## tetragonal BaNi2P2 (space group I4/mmm, tetragonal), P = 4.5 GPa
optPBE-vdW results
min. optical phonon freq. at Γ (imag. as negative): 106.2 1/cm